Computed values

Crystal & Symmetry & Case & Theory & Remark & Result \\
\hline
PtCaGe2 & Immm, #71 & - & r2SCAN & - & ρ_calc 8.03 g/cc; energy relative to competing phases -22 meV atom⁻¹; atomization energy per atom 4.66 eV/atom; D(E_F) 0.29 per eV per atom \\
Sc5Si4 & Cmce, #64 & - & r2SCAN & - & E_f -0.8 eV/atom \\
Nb2Ta3 & I4/mmm, #139 & - & r2SCAN, for the best-conducting or the mean polarisation & above a zero of ε1 at 2.08 eV that is too damped to count & lowest plasmon energy ħω_p (highest-conductivity or averaged polarization) 13.79 eV \\
SbSe2 & Cmc2_1, #36 & - & AMSET without the carriers' screening of phonons (r2SCAN's bands fitted to HSE06's, with spin-orbit coupling) & - & Fröhlich scattering fraction for electrons in the impurity-free crystal at 600 K 94 %; ratio of the maximum n-type power factor along the best axis to the worst-axis power factor at the same carrier concentration (AMSET, 600 K) 11.6; n-type PF_max at 600 K (AMSET, best axis) 57.3 μW/(cm K²); electrical conductivity at an electron concentration of 10¹⁹ cm⁻³ and 600 K (AMSET) 60 S/cm; electron mobility at n = 10¹⁹ cm⁻³ and 600 K (AMSET) 38 cm² V⁻¹ s⁻¹ \\
RbIO3 (rubidium iodate) & R3m, #160 & (01-11) face & r2SCAN+rVV10 & - & specific surface energy 0.5 J/m2 \\
NbTa4B6 & Cmmm, #65 & (101) face & r2SCAN & - & electron work function 4.3 eV \\
TiScO3 & R-3, #148 & - & r2SCAN+U & - & ρ_calc 4.17 g/cc; energy relative to competing phases 33 meV atom⁻¹ \\
perovskite lanthanum tungsten nitride & - & (11-20) face & r2SCAN+rVV10 & - & VBM depth below vacuum 5.5 eV \\
Ag3PS4 (silver thiophosphate) & Pmn2_1, #31 & - & r2SCAN & - & electronic part of the relative permittivity (ε_el) 6.42; lowest optical phonon frequency ω_opt(Γ) 23 1/cm; maximum zone-center phonon frequency with LO-TO splitting 542 1/cm; average frequency of the IR-active modes 121 1/cm \\
TaTiSb & I4/mmm, #139 & - & r2SCAN & - & ρ_calc 9.98 g/cc; energy relative to competing phases 11 meV atom⁻¹; atomization energy per atom 5.42 eV/atom; D(E_F) 0.52 per eV per atom \\
SrZn2Ge2 & I4/mmm & - & r2SCAN & - & net magnetization 0.0 Bohr magnetons per atom \\
Ga2Y6N & Fm-3m, #225 & - & r2SCAN & - & volume per atom 24 Å3/atom \\
Pd7Zn & Fm-3m & - & r2SCAN & - & photon-energy span of the hyperbolic band 0.00 eV; C*_ab 5; color coordinate L* 85; a* (CIE 1976 L*a*b*) 2; b* 5; minimum plasma frequency over polarization directions 6.15 eV \\
tetragonal CuSrO2 & - & - & r2SCAN+U & - & phonon mean free path at 50% cumulative lattice thermal conductivity at 300 K (BTE, r2SCAN+U) 14.6 nm; four-phonon scattering fraction for heat-carrying modes at 300 K from the Boltzmann transport equation with r2SCAN+U 6.9 %; ratio of polycrystalline (50 nm grains) to single-crystal lattice thermal conductivity at 300 K in r2SCAN+U 62.9 % \\
chalcopyrite-type CuPN2 & - & - & an independent-particle absorption spectrum (r2SCAN, shifted to HSE06's gap) & - & computed blueshift of the optical absorption onset from the electronic band gap 0.55 eV; birefringence Δn at 589 nm 0.024; real part of the complex refractive index at 589 nm 2.36 \\
Al3Sc7 & Immm, #71 & (105) face & r2SCAN & - & specific surface energy 1.3 J/m2 \\
parkerite (Bi2Ni3S2) & - & - & G0W0 from r2SCAN & - & G0W0 quasiparticle lifetime of electrons 2 eV above the Fermi level 5.5 fs; G₀W₀ IMFP for 2 eV electrons 1.8 nm; G₀W₀ IMFP for 5 eV electrons 2.0 nm; G0W0 quasiparticle lifetime of holes 2 eV below the Fermi level 7.0 fs; hot-hole inelastic mean free path λ_h at 2 eV from one-shot GW 0.49 nm \\
Ga3CoNb2 & P6_3/mmc, #194 & - & r2SCAN & - & bulk modulus B_0 173 GPa \\
Ga3Cu3SiSe8 & P-4, #81 & - & HSE06 & - & volume per atom 23 Å3/atom \\
SnAgLa3S7 & P6_3, #173 & - & r2SCAN's bands fitted to HSE06's (with spin-orbit coupling) & - & HSE06 band gap of the underlying bands, including spin–orbit coupling 2.92 eV \\
Ta3TiB4 & Pmm2, #25 & - & r2SCAN & - & bulk modulus B_0 280 GPa \\
CrB-type strontium monosilicide & - & - & r2SCAN & - & bulk modulus B_0 47 GPa \\
Ga2Ag3Ca & P6/mmm, #191 & (21-32) face & r2SCAN & - & specific surface energy 0.9 J/m2 \\
GaVO4 (gallium vanadate) & I-4, #82 & - & HSE06 & - & computed bandgap 5.3 eV \\